Calculated properties

formula & symmetry & theory & result \\
\hline
MgZn2-type YRe$_2$ (0001) & - & DFT-PBE & electron work function 2.71 eV \\
Ga$_{30}$In$_6$N$_{36}$ doped with strontium & - & VASP (HSE06 on PBE+U geometries) & defect energy level relative to the valence band maximum 0.9370 eV; hole capture barrier ΔE$_b$ 0.107 eV; log10 hole capture coefficient -7.01 cm³/s; electron capture coefficient (radiative) 0.0539 10⁻¹³ cm³/s \\
Li$_6$CaThN$_4$ & P2/m & DFT (r2SCAN) & total magnetic moment per atom 0.00 μ_B/atom \\
ScOs4Al8 & I4/mmm & the learned potential PET-MAD, at its own relaxed structure and not DFT's & equilibrium volume predicted by a machine-learned interatomic potential 14.75 Å³/atom; formation energy ΔE$_f$ with structures relaxed and evaluated by a machine-learned interatomic potential -0.586 eV atom⁻¹; machine-learned force field energy above the hull of competing phases at MLFF-optimised geometries 34 meV per atom \\